First-principles data

GaCl3/RuAl(110), clean surface, coverage 1.00 per nm², reacted: split into GaCl (on Ru) and 2 × Cl (on Al and Ru), 2 Ga-Cl bonds opened | vdW-DF2 | min. d(Ga–Ru), adsorbate Ga to surface Ru 2.46 Å
GaEt3 adsorbed on bare Ru(0001), molecular adsorption, coverage 0.99 nm⁻² | rev-vdW-DF2 (remark: at best metastable, as a reacted form is lower in r2SCAN+rVV10) | min. d(Ga–Ru), adsorbate Ga to surface Ru 2.62 Å